Computed values

Q: What does LAK on r2SCAN geometries give for an O atom (bonded to 1 In and 2 Ga at 1.86 to 2.12 Å) in amorphous InGaZnO<sub>4</sub> quenched at 270 K/ps (no defects, quench #6) (remark: such values missed their lab check; a learned potential made the glass)?
A: The quadrupole coupling C_Q of ¹⁷O is 5.15 MHz.